Q: What does PBEsol+D3(BJ) give for wurtzite cadmium(II) selenide?
A: The bulk modulus is 58 GPa.
When it is measured, the bulk modulus is 55 GPa.

Task: estimate the MACE-MPA-0 (machine-learned potential) result for NdPt2SiGe [I4mm] (1 + 1 superlattice).
Answer: bulk modulus 112 GPa

Q: What does DFT-r2SCAN give for ScAu [Pmma]?
A: The bulk modulus is 113 GPa.

Q: What does rev-vdW-DF2 give for Bi2Se2ICl [P3m1] (1/1 SL)?
A: The bulk modulus is 23 GPa.